compound, system, functional, remark, result
"amorphous multicomponent oxide with In, Ga and Zn cations in a mole ratio of 2:1:1", "O atom (bonded to 2 In and 2 Zn; 2.83 Å from the defect) at interstitial H (charge +1; as a hydroxyl; nearest metals Zn at 2.5 Å, In at 2.5 Å, In at 2.6 Å, Ga at 2.7 Å and In at 3.1 Å)", HSE06 on r2SCAN geometries, such values missed their lab check; a learned potential made the glass, C_Q(¹⁷O) -2.67 MHz
product complex of the gas-phase oxygen transfer MoCl4 + N2O → MoOCl4 + N2, triplet, r2SCAN-D4//ωB97X-D3(BJ), not checked against measurements, enthalpy at 298 K with respect to the infinitely separated reactants -146.5 kJ mol⁻¹
α-cristobalite SiO2(101) with 4.9 single silanols per nm², "band of the O-H stretch of weakly hydrogen-bonded OH bonded to Si (the higher in wavenumber of 2 such; one mode per cell) at the reacting site after the step Hf-O-H* + HfCl4 → Hf-O-HfCl3* + HCl (earlier: HfCl4 binds at O-H and loses Cl as HCl, then H2O replaces the grafted group's Cl with OH, releasing HCl (three times)), 1.6 nm² cell", PBEsol, not checked against measurements; the product may have lower forms, surface-normal component of the infrared intensity per cell 210 km/mol
amorphous InGaZnO4 of low density (5.53 g/cm³), "O atom (bonded to 2 Ga and 1 Zn; 3.85 Å from the defect) at an O vacancy holding one H (charge -1; as H on metal; the missing O was bonded to 1 In, 1 Ga and 1 Zn; nearest metals Zn at 1.8 Å, In at 2.4 Å, Ga at 2.8 Å, In at 2.9 Å and Zn at 3.0 Å)", r²SCAN, "such values missed their lab check; a learned potential made the glass; metals trap two of the electrons, and in HSE06 such forms are almost never as stable as charge +1; includes a lasting rearrangement of the glass", C_Q(¹⁷O) 5.32 MHz; asymmetry parameter η of the electric field gradient tensor 0.56